Calculated properties

| Formula | Case | Theory | Remark | Result |
|---|---|---|---|---|
| cyclopentadienyl overlayer on TaSi₂(101̄2) (Si-terminated) | in-plane cell area 1.53 nm² | r2SCAN+rVV10//rev-vdW-DF2 | not checked against measurements | average formation energy per adsorbate with respect to CH₄ and H₂ gases, 0.7 adsorbates/nm² 5.80 eV; average formation energy per adsorbate with respect to CH₄ and H₂ gases, 1.3 adsorbates/nm² 5.88 eV; average formation energy per adsorbate with respect to CH₄ and H₂ gases, 2.0 adsorbates/nm² 6.01 eV; average formation energy per adsorbate with respect to CH₄ and H₂ gases, 2.6 adsorbates/nm² 6.09 eV; average formation energy per adsorbate with respect to CH₄ and H₂ gases, 3.3 adsorbates/nm² 6.22 eV; average formation energy per adsorbate with respect to CH₄ and H₂ gases, 3.9 adsorbates/nm² 6.32 eV |
| OH-covered Sc/Si-terminated ScSi(010) (c < a < b setting) | in-plane cell area 1.16 nm² | optB88-vdW//rev-vdW-DF2 | not checked against measurements | average formation energy per adsorbate with respect to H₂O and H₂ gases, 0.9 adsorbates/nm² -1.93 eV; average formation energy per adsorbate with respect to H₂O and H₂ gases, 3.4 adsorbates/nm² -1.98 eV |
| an adlayer of Al(CH3) on Al-terminated γ-TiAl(110) | 1.37 nm² cell | optB88-vdW//rev-vdW-DF2 | not checked against measurements | mean energy of formation per adsorbate from Al(s), CH₄(g) and H₂(g) at 0.7 per nm² -0.35 eV; mean energy of formation per adsorbate from Al(s), CH₄(g) and H₂(g) at 4.4 per nm² -0.32 eV; mean energy of formation per adsorbate from Al(s), CH₄(g) and H₂(g) at 5.8 per nm² -0.18 eV; mean energy of formation per adsorbate from Al(s), CH₄(g) and H₂(g) at 7.3 per nm² -0.07 eV; mean energy of formation per adsorbate from Al(s), CH₄(g) and H₂(g) at 8.8 per nm² 0.02 eV; mean energy of formation per adsorbate from Al(s), CH₄(g) and H₂(g) at 9.5 per nm² 0.15 eV |
| N(CH₃)₂/Mo(110) | in-plane cell area 1.12 nm² | optB88-vdW//rev-vdW-DF2 | a forced packing, past saturation | integral formation energy per adsorbate at 6.2 nm⁻² coverage, vs. CH₄(g), NH₃(g) and H₂(g) 1.34 eV |
| Co(0001) bearing a Cp adlayer | in-plane cell area 1.33 nm² | optB88-vdW//rev-vdW-DF2 | not checked against measurements | average formation energy per adsorbate with respect to CH₄ and H₂ gases, 0.8 adsorbates/nm² 4.37 eV; average formation energy per adsorbate with respect to CH₄ and H₂ gases, 1.5 adsorbates/nm² 4.43 eV; average formation energy per adsorbate with respect to CH₄ and H₂ gases, 2.3 adsorbates/nm² 4.48 eV; average formation energy per adsorbate with respect to CH₄ and H₂ gases, 3.0 adsorbates/nm² 4.57 eV |
| H adatom overlayer on Rh(211) | in-plane cell area 1.07 nm² | r2SCAN+rVV10//rev-vdW-DF2 | the slab's lower magnetic state isn't used | mean energy of formation per adsorbate from H₂(g) at 0.9 per nm² -0.68 eV; mean energy of formation per adsorbate from H₂(g) at 5.6 per nm² -0.68 eV; mean energy of formation per adsorbate from H₂(g) at 9.4 per nm² -0.62 eV; mean energy of formation per adsorbate from H₂(g) at 11.2 per nm² -0.61 eV; mean energy of formation per adsorbate from H₂(g) at 13.1 per nm² -0.60 eV; mean energy of formation per adsorbate from H₂(g) at 16.9 per nm² -0.59 eV |
| acetylacetonate (acac) adlayer on Ni/Si-terminated NiSi(111) | 1.16 nm² cell, acac: acetylacetonate | r2SCAN+rVV10//rev-vdW-DF2 | not checked against measurements; the surface itself rearranges; a forced packing, past saturation | integral formation energy per adsorbate at 5.2 nm⁻² coverage, vs. CH₄(g), H₂O(g) and H₂(g) 5.76 eV |
| NH/Ir(211) | in-plane cell area 1.09 nm² | RPBE//rev-vdW-DF2 | - | average formation energy per adsorbate with respect to NH₃ and H₂ gases, 14.6 adsorbates/nm² 1.22 eV; average formation energy per adsorbate with respect to NH₃ and H₂ gases, 16.4 adsorbates/nm² 1.35 eV |
| an adlayer of atomic F on Mo/Si-terminated tetragonal MoSi2(110) | 1.25 nm² cell | rev-vdW-DF2 | not checked against measurements; the surface itself rearranges; at best metastable in rev-vdW-DF2 | mean energy of formation per adsorbate from F₂(g) at 11.2 per nm² -3.47 eV; mean energy of formation per adsorbate from F₂(g) at 13.6 per nm² -3.37 eV |
| atomic nitrogen on the Si-terminated (011) face of IrSi (axes b < a < c) | in-plane cell area 1.57 nm² | optB88-vdW//rev-vdW-DF2 | not checked against measurements | mean energy of formation per adsorbate from N₂(g) at 0.6 per nm² 0.70 eV |
| OH-covered Si-terminated CoSi₂(111) | in-plane cell area 1.12 nm² | r2SCAN+rVV10//rev-vdW-DF2 | not checked against measurements; lies above a mixture of thinner and denser layers in rev-vdW-DF2 | average formation energy per adsorbate with respect to H₂O and H₂ gases, 3.6 adsorbates/nm² -1.06 eV |
| Ru(0001) bearing a Cp adlayer | in-plane cell area 1.59 nm² | r2SCAN+rVV10//rev-vdW-DF2 | not checked against measurements | average formation energy per adsorbate with respect to CH₄ and H₂ gases, 0.6 adsorbates/nm² 4.01 eV; average formation energy per adsorbate with respect to CH₄ and H₂ gases, 1.3 adsorbates/nm² 4.05 eV; average formation energy per adsorbate with respect to CH₄ and H₂ gases, 1.9 adsorbates/nm² 4.14 eV; average formation energy per adsorbate with respect to CH₄ and H₂ gases, 2.5 adsorbates/nm² 4.23 eV; average formation energy per adsorbate with respect to CH₄ and H₂ gases, 3.1 adsorbates/nm² 4.50 eV; average formation energy per adsorbate with respect to CH₄ and H₂ gases, 4.4 adsorbates/nm² 5.24 eV |
| an adlayer of tmm on Al/Ru-terminated RuAl(110) | 1.01 nm² cell, tmm: trimethylenemethane | r2SCAN+rVV10//rev-vdW-DF2 | not checked against measurements; a forced packing, past saturation; the slab's lower magnetic state isn't used | average formation energy per adsorbate with respect to CH₄ and H₂ gases, 4.9 adsorbates/nm² 4.47 eV; average formation energy per adsorbate with respect to CH₄ and H₂ gases, 5.9 adsorbates/nm² 5.05 eV |
| SiCl-covered Si-terminated ZrSi₂(021) (c < a < b setting) | in-plane cell area 0.92 nm² | RPBE//rev-vdW-DF2 | not checked against measurements; lies above a mixture of thinner and denser layers in rev-vdW-DF2 | integral formation energy per adsorbate at 4.4 nm⁻² coverage, vs. SiH₄(g), HCl(g) and H₂(g) -0.85 eV |
| an adlayer of atomic C on Si/Ti-terminated Ti5Si3(0001) | 1.44 nm² cell | rev-vdW-DF2 | not checked against measurements; the program warned about an electronic state | average formation energy per adsorbate with respect to CH₄ and H₂ gases, 0.7 adsorbates/nm² -1.43 eV |
| an adlayer of atomic O on Al/Sc-terminated Al3Sc(111) | 1.16 nm² cell | rev-vdW-DF2 | not checked against measurements | mean energy of formation per adsorbate from O₂(g) at 0.9 per nm² -4.62 eV; mean energy of formation per adsorbate from O₂(g) at 13.8 per nm² -4.79 eV |
| Br-adatom-covered C49-TiSi₂(021) (Si-terminated, axes a < c < b) | in-plane cell area 1.36 nm² | RPBE//rev-vdW-DF2 | not checked against measurements | mean energy of formation per adsorbate from Br₂(g) at 0.7 per nm² -1.60 eV; mean energy of formation per adsorbate from Br₂(g) at 3.7 per nm² -1.49 eV; mean energy of formation per adsorbate from Br₂(g) at 5.2 per nm² -1.48 eV; mean energy of formation per adsorbate from Br₂(g) at 7.4 per nm² -1.37 eV |
| H adatom overlayer on Cu(111) | in-plane cell area 0.9 nm² | RPBE//rev-vdW-DF2 | - | mean energy of formation per adsorbate from H₂(g) at 1.1 per nm² -0.09 eV; mean energy of formation per adsorbate from H₂(g) at 4.4 per nm² -0.08 eV; mean energy of formation per adsorbate from H₂(g) at 6.7 per nm² -0.08 eV; mean energy of formation per adsorbate from H₂(g) at 8.9 per nm² -0.06 eV; mean energy of formation per adsorbate from H₂(g) at 11.1 per nm² -0.06 eV; mean energy of formation per adsorbate from H₂(g) at 13.3 per nm² -0.07 eV |
| an adlayer of SiCl on Pt(111) | 1.29 nm² cell | optB88-vdW//rev-vdW-DF2 | the surface itself rearranges | integral formation energy per adsorbate at 4.7 nm⁻² coverage, vs. SiH₄(g), HCl(g) and H₂(g) -3.05 eV; integral formation energy per adsorbate at 7.8 nm⁻² coverage, vs. SiH₄(g), HCl(g) and H₂(g) -2.73 eV |
| adlayer of acac on Si-terminated MnP-type RhSi(011) (axes b < a < c) | 1.58 nm² cell, acac: acetylacetonate | optB88-vdW//rev-vdW-DF2 | not checked against measurements | integral formation energy per adsorbate at 0.6 nm⁻² coverage, vs. CH₄(g), H₂O(g) and H₂(g) 3.45 eV; integral formation energy per adsorbate at 1.3 nm⁻² coverage, vs. CH₄(g), H₂O(g) and H₂(g) 3.44 eV; integral formation energy per adsorbate at 1.9 nm⁻² coverage, vs. CH₄(g), H₂O(g) and H₂(g) 3.43 eV; integral formation energy per adsorbate at 2.5 nm⁻² coverage, vs. CH₄(g), H₂O(g) and H₂(g) 3.41 eV; integral formation energy per adsorbate at 3.2 nm⁻² coverage, vs. CH₄(g), H₂O(g) and H₂(g) 3.66 eV |
| Me-amd/RhAl(110) (Al/Rh-terminated) | 1.77 nm² cell, Me-amd: N,N'-dimethylacetamidinate | r2SCAN+rVV10//rev-vdW-DF2 | not checked against measurements | integral formation energy per adsorbate at 4.0 nm⁻² coverage, vs. CH₄(g), NH₃(g) and H₂(g) 4.08 eV |
| CH₃CH(CH₂)CH₃/IrAl(110), Al/Ir-terminated surface | in-plane cell area 1.02 nm² | r2SCAN+rVV10//rev-vdW-DF2 | not checked against measurements; the surface itself rearranges; a forced packing, past saturation | average formation energy per adsorbate with respect to CH₄ and H₂ gases, 6.8 adsorbates/nm² 3.75 eV |
| N(CH₃)₂-covered Al-terminated Al₃Ta(110) | in-plane cell area 1.4 nm² | r2SCAN+rVV10//rev-vdW-DF2 | not checked against measurements | integral formation energy per adsorbate at 0.7 nm⁻² coverage, vs. CH₄(g), NH₃(g) and H₂(g) 0.83 eV; integral formation energy per adsorbate at 1.4 nm⁻² coverage, vs. CH₄(g), NH₃(g) and H₂(g) 0.86 eV; integral formation energy per adsorbate at 2.2 nm⁻² coverage, vs. CH₄(g), NH₃(g) and H₂(g) 0.91 eV; integral formation energy per adsorbate at 2.9 nm⁻² coverage, vs. CH₄(g), NH₃(g) and H₂(g) 0.96 eV; integral formation energy per adsorbate at 3.6 nm⁻² coverage, vs. CH₄(g), NH₃(g) and H₂(g) 1.02 eV; integral formation energy per adsorbate at 4.3 nm⁻² coverage, vs. CH₄(g), NH₃(g) and H₂(g) 1.09 eV |
| CN(ads) on θ-phase CuAl₂(001), Al termination | in-plane cell area 1.46 nm² | r2SCAN+rVV10//rev-vdW-DF2 | not checked against measurements | integral formation energy per adsorbate at 0.7 nm⁻² coverage, vs. CH₄(g), NH₃(g) and H₂(g) 2.22 eV; integral formation energy per adsorbate at 2.7 nm⁻² coverage, vs. CH₄(g), NH₃(g) and H₂(g) 2.43 eV |
| an adlayer of CH3CH(CH3)O on Al-terminated Al3Ti(110) | 1.4 nm² cell | r2SCAN+rVV10//rev-vdW-DF2 | not checked against measurements; the surface itself rearranges; may be far too high, as forms that rebuild the surface were set aside | integral formation energy per adsorbate at 6.4 nm⁻² coverage, vs. CH₄(g), H₂O(g) and H₂(g) 1.57 eV |
| an adlayer of atomic Br on Si-terminated TiSi(210) (axes b < c < a) | 0.97 nm² cell | rev-vdW-DF2 | not checked against measurements; at best metastable in rev-vdW-DF2; lies above a mixture of thinner and denser layers in rev-vdW-DF2 | mean energy of formation per adsorbate from Br₂(g) at 11.3 per nm² -1.06 eV |
| an adlayer of (CH3)3CN on Si-terminated Mo3Si(110) | 1.35 nm² cell | r2SCAN+rVV10//rev-vdW-DF2 | not checked against measurements; the surface itself rearranges; a forced packing, past saturation | integral formation energy per adsorbate at 4.4 nm⁻² coverage, vs. CH₄(g), NH₃(g) and H₂(g) 3.38 eV; integral formation energy per adsorbate at 5.2 nm⁻² coverage, vs. CH₄(g), NH₃(g) and H₂(g) 4.11 eV |
| an adlayer of N(CH3)2 on Co/Si-terminated CoSi(100) | 1.17 nm² cell | rev-vdW-DF2 | not checked against measurements | integral formation energy per adsorbate at 0.9 nm⁻² coverage, vs. CH₄(g), NH₃(g) and H₂(g) 0.76 eV; integral formation energy per adsorbate at 1.7 nm⁻² coverage, vs. CH₄(g), NH₃(g) and H₂(g) 0.77 eV; integral formation energy per adsorbate at 2.6 nm⁻² coverage, vs. CH₄(g), NH₃(g) and H₂(g) 0.83 eV; integral formation energy per adsorbate at 3.4 nm⁻² coverage, vs. CH₄(g), NH₃(g) and H₂(g) 0.88 eV; integral formation energy per adsorbate at 4.3 nm⁻² coverage, vs. CH₄(g), NH₃(g) and H₂(g) 1.00 eV; integral formation energy per adsorbate at 5.1 nm⁻² coverage, vs. CH₄(g), NH₃(g) and H₂(g) 1.27 eV |
| CHC/δ-Ni₂Si(100), Ni-terminated surface (lattice constants c > a > b) | in-plane cell area 1.05 nm² | rev-vdW-DF2 | not checked against measurements; the surface itself rearranges; at best metastable in rev-vdW-DF2 | average formation energy per adsorbate with respect to CH₄ and H₂ gases, 11.5 adsorbates/nm² 4.12 eV |
| adlayer of dmap on Ni(111) | 0.85 nm² cell, dmap: 1-dimethylamino-2-propoxide | RPBE//rev-vdW-DF2 | not checked against measurements | average formation energy ΔE_form per adsorbed species at 1.2 adsorbates/nm², with gaseous CH₄, H₂O, NH₃ and H₂ as references 5.97 eV; average formation energy ΔE_form per adsorbed species at 2.4 adsorbates/nm², with gaseous CH₄, H₂O, NH₃ and H₂ as references 6.20 eV; average formation energy ΔE_form per adsorbed species at 3.5 adsorbates/nm², with gaseous CH₄, H₂O, NH₃ and H₂ as references 6.76 eV; average formation energy ΔE_form per adsorbed species at 4.7 adsorbates/nm², with gaseous CH₄, H₂O, NH₃ and H₂ as references 7.16 eV |